In5N2PAs2 (R3m, rhombohedral) (biaxially strained by +1.6% in the (0001) plane) was studied in r2SCAN, where its lattice parameter along the a axis equals 4.024 Å, its cell parameter along the c axis equals 48.85 Å, its density ρ equals 5.695 g/cm^3, its mean nearest-neighbor separation equals 2.375 Å, its shortest As–X distance (X in the first shell) equals 2.560 Å and its maximum first-shell bond length around arsenic equals 2.651 Å. Within BEEF-vdW, Rb2CdZnAs2 (P-6m2, hexagonal) is found to have a computed bandgap energy of 0.00 eV. IrCu2Al4 (Cmmm, orthorhombic) was studied in PET-OMat-S (machine-learned potential), where its compression modulus equals 132 GPa. Within PET-OMat-S (machine-learned potential), W3Rh (Fm-3m, cubic) is found to have a lowest optical phonon frequency at Γ (imaginary shown as negative) of -51.62 cm-1. Within r2SCAN, ZnZr3 (P63/mmc) (remark: doubtful: the average over energy may be far from the value at the Fermi level itself, and can even change the other way) is found to have a N(E) within ~0.2 eV of EF of 1.172 states/eV per atom. Al3GaSb2Bi2 (Fmm2, orthorhombic) (ε_[010] = -3%, uniaxial) was studied in PET-OMat-S (machine-learned potential), where its volume per atom equals 31.3 Å³ per atom. Within r2SCAN, Sc5Cr (Cmmm, orthorhombic) (remark: not the ground state; without LO-TO splitting) is found to have a highest-frequency Γ mode without LO–TO splitting of 245 cm-1. Within LDA, AuCu3 (P63/mmc) is found to have a N(E) within ~0.2 eV of EF of 0.316 states/eV per atom. ZrAg5Ga (P4/mmm, tetragonal) was studied in SCAN+rVV10, where its ΔHf equals 0.14 eV per atom. Within r2SCAN, Ba4Zn2SbAsBi2 (Cm) is found to have an average first-shell bond length around the Ba site of 3.737 Å. Within LDA, Ga3AlP3As (Cm, monoclinic) is found to have a computed direct band gap of 1.446 eV. HgZn4Te3S2 (P1) was studied in r2SCAN, where its orientationally averaged effective hole mass (harmonic average) equals 0.271 m0, its Hill-averaged shear modulus GH equals 25.39 GPa, its Young's modulus (Voigt–Reuss–Hill average) equals 66.18 GPa, its maximum zone-centre vibrational frequency of the computational cell equals 292.5 cm-1, its HgZn4S5–HgZn4Te5 mixing energy (I-4 endmembers as reference) equals 29.72 meV/atom and its ν_VRH equals 0.303. RhGe2 (I4/mcm, tetragonal) was studied in r2SCAN, where its compression modulus equals 152 GPa. PbZn3Se2Te2 (R3m, rhombohedral) was studied in SCAN+rVV10, where its ΔHf equals -0.45 eV per atom. Nb4C3N (Cmmm) was studied in HSE06, where its computed bandgap energy equals 0.00 eV. Ca4PSbBr2 (P2/m) was studied in PET-OMAD-S (machine-learned potential), where its volume per atom equals 28.4 Å³ per atom. CoCuAg8 (Cmmm, orthorhombic) (using the CoCuPt8 cell parameters) was studied in HSEsol, where its spin polarisation near the Fermi level equals 1.43 % and its largest atomic spin magnetic moment equals 2.005 μB. Within MACE-MPA-0 (machine-learned potential), WCo2 (Cmcm, orthorhombic) is found to have a volume per atom of 12.1 Å³ per atom. AgIn2AsS2 (I-4m2, tetragonal) was studied in r2SCAN, where its lattice parameter along the a axis equals 4.170 Å, its cell parameter along the c axis equals 17.87 Å, its density ρ equals 5.093 g/cm^3 and its mean nearest-neighbor separation equals 2.542 Å. Ti3Co2Cu3 (P-62m, hexagonal) was studied in r2SCAN, where its ΔHf equals -0.16 eV per atom. Within PBEsol, Sr2MoWO8 (I-4, tetragonal) is found to have a compression modulus of 72 GPa. Within r2SCAN, Cd6HfO8 (Fm-3m, cubic) (using the Ca6HfO8 cell parameters) (remark: doubtful) is found to have an εs of 18.8. Within OFR2, TlPd5As (P4/mmm, tetragonal) is found to have a computed bandgap energy of 0.00 eV. Within SevenNet-0+D3(BJ) (machine-learned potential), LiTl4F5 (I4/m, tetragonal) (remark: without LO-TO splitting) is found to have a highest-frequency Γ mode without LO–TO splitting of 478 cm-1. In4GeS3 (I4/mmm, tetragonal) (ε_[100] = +1%, uniaxial) was studied in HSE06, where its computed bandgap energy equals 0.00 eV. vanadium disilicide (VSi2) (Fm-3m, cubic) was studied in SevenNet-l3i5 (machine-learned potential), where its energy relative to the P6422 phase equals 506.4 meV/atom. Within PBEsol, Au2SbCuIn2 (P-4m2, tetragonal) is found to have a compression modulus of 86 GPa. HfSnSe2Te2 (P-3m1, trigonal) (ε = -3.6% along [0001], all other strain components zero) was studied in r2SCAN, where its computed bandgap energy equals 0.00 eV. Ba2InO3F (P4/nmm, tetragonal) was studied in r2SCAN, where its lowest optical phonon frequency at Γ (imaginary shown as negative) equals 41.64 cm-1. Within BLYP, molybdenum(III) fluoride (MoF3) (R-3c, rhombohedral) (remark: not the ground state) is found to have a ΔHf of -2.58 eV per atom. Within optB88-vdW, molybdenum triboride (MoB3) (R-3m, rhombohedral) is found to have a volume per atom of 9.3 Å³ per atom. Within HSE06, ScNi2Pb (Fm-3m) is found to have a compression modulus of 127 GPa.